DFT results

formula, case, theory, remark, result
β-Si3N4(0001) with 6.0 NH2/nm² and 6.0 NH/nm², "band of the antisymmetric N-H stretch of weakly hydrogen-bonded NH2 bonded to Si (one mode per cell) at the reacting site after the step N-HfCl3* + N2H4 → N-HfCl2(NHNH2)* + HCl (earlier: HfCl4 binds at N-H and loses Cl as HCl), slab model with a cell area of 1.5 nm²", r2SCAN+rVV10, the product may have lower forms, average length of the bonds undergoing the stretching vibration 1.010 angstrom; Cartesian interatomic force constant along the bond 42.0 eV/Å²; dHB(H···Cl/N) 2.43 angstrom
(101)-oriented alpha-cristobalite SiO2 with 4.9 Q3 Si-OH surface sites per nm², "band of the O-H stretch of OH bonded to Hf (the 3rd highest in wavenumber of 3 such; one mode per cell) at the reacting site before the step Hf-O-H* + GaMe3 → Hf-O-GaMe2* + CH4 (earlier: HfCl4 binds at O-H and loses Cl as HCl, then H2O replaces the grafted group's Cl with OH, releasing HCl (three times)), slab model with a cell area of 1.6 nm²", r2SCAN+rVV10, -, average length of the bonds undergoing the stretching vibration 0.962 angstrom; Cartesian interatomic force constant along the bond 49.6 eV/Å²
hydroxylated m-ZrO2(-111) with 4.5 bridging OH/nm², "band of the symmetric Hf-O stretch of O bonded to Hf and Zr (mixed with the Zr-O stretch of O bonded to Hf and Zr; antisymmetric Zr-O stretch of O bonded to Hf and three Zr; one mode per cell) at the reacting site after the step O-H* + O-HfCl3* → (O)2HfCl2* + HCl (earlier: HfCl4 binds at O-H and loses Cl as HCl), slab model with a cell area of 1.3 nm²", DFT-PBEsol, the product may have lower forms, average length of the bonds undergoing the stretching vibration 1.993 angstrom
OH-modified Si(111) with one Si–OH bond at every surface Si atom, "band of the Si-O stretch of OH bonded to Si (mixed with the motion of the slab's own bonds; the lower in wavenumber of 2 such; 7 modes per cell) at the reacting site before the step O-H* + HfCl4 → O-HfCl3* + HCl, slab model with a cell area of 1.2 nm²", r2SCAN+rVV10, an idealized termination, average length of the bonds undergoing the stretching vibration 1.672 angstrom; Cartesian interatomic force constant along the bond 22.7 eV/Å²
a-InGaZnO4 with 6.9 surface OH sites per nm², "band of the Ga-O stretch of O bonded to Al, Ga and In (mixed with the Al-O stretch of O bonded to Al, Ga and In; skeletal bend at In bonded to five O; one mode per cell) at the reacting site after the step O-H* + AlMe3 → O-AlMe2* + CH4, slab model with a cell area of 1.2 nm²", r2SCAN+rVV10, "one small patch, and a learned potential made the glass; the product may have lower forms", average length of the bonds undergoing the stretching vibration 1.817 angstrom; Cartesian interatomic force constant along the bond 15.9 eV/Å²; contribution of the assigned motion to the band 35 %
"O/Ru(0001) at θ = 1/4 ML, hcp hollow sites, (2×2)", "band of the symmetric C-H stretch of CH3 bonded to In (2 modes per cell) at the reacting site after the step InMe3 → InMe2* + Me*, slab model with a cell area of 1.0 nm²", r2SCAN+rVV10, the product may have lower forms, average length of the bonds undergoing the stretching vibration 1.092 angstrom; Cartesian interatomic force constant along the bond 30.8 eV/Å²
bare Mo(110) surface, "band of the Pt-C stretch of CH3 bonded to two Mo and Pt (mixed with the Pt-C stretch of CH3 bonded to Pt; one mode per cell) at the reacting site after the step Pt(MeCp)Me3 → Pt(MeCp)Me2* + Me*, slab model with a cell area of 1.1 nm²", rev-vdW-DF2, "other bonds also changed, which the equation doesn't show; the product may have lower forms", average length of the bonds undergoing the stretching vibration 2.109 angstrom
(0001)-oriented α-Al2O3 with a hydroxylated surface (15.3 bridging OH sites/nm²), "band of the antisymmetric C-H stretch of CH3 bonded to N (the higher in wavenumber of 2 such; 2 modes per cell) at the reacting site before the step O-H* + O-SiMe2(NMe2)* → (O)2SiMe2* + HNMe2 (earlier: SiMe2(NMe2)2 binds at O-H and loses NMe2 as HNMe2), slab model with a cell area of 1.4 nm²", rev-vdW-DF2, -, average length of the bonds undergoing the stretching vibration 1.100 angstrom
"TiN(111), with a full layer of O in the places of the next N, and H on one O in three", "band of the antisymmetric Ti-O stretch of OH bonded to three Ti (2 modes per cell) at the reacting site before the step O-H* + SiMe3(NMe2) → O-SiMe3* + HNMe2, 0.9 nm² cell", r2SCAN+rVV10, an idealized termination, average length of the bonds undergoing the stretching vibration 2.130 angstrom; Cartesian interatomic force constant along the bond 3.4 eV/Å²
a-HfO2 with 6.7 surface OH sites per nm², "band of the O-H stretch of OH bonded to two Hf (one mode per cell) at the reacting site after the step O-H* + MoO2Cl2 → O-MoO2Cl* + HCl, slab model with a cell area of 1.2 nm²", DFT-PBEsol, "one small patch, and a learned potential made the glass; the product may have lower forms", average length of the bonds undergoing the stretching vibration 0.972 angstrom
pristine Ge(100) in the p(2×2) asymmetric-dimer structure, "band of the Mo-Ge stretch of Ge bonded to three Ge and Mo (mixed with the motion of the slab's own bonds; one mode per cell) at the reacting site after the step MoO2Cl* → MoO2* + Cl* (earlier: MoO2Cl2 dissociates at its bond to Cl), slab model with a cell area of 1.3 nm²", rev-vdW-DF2, the product may have lower forms, average length of the bonds undergoing the stretching vibration 2.447 angstrom
bare Ir(111), "band of the antisymmetric Ga-C stretch of CH3 bonded to Ga (one mode per cell) at the reacting site after the step GaMe3 → GaMe2* + Me*, 1.0 nm² cell", DFT-PBEsol, the product may have lower forms, average length of the bonds undergoing the stretching vibration 1.984 angstrom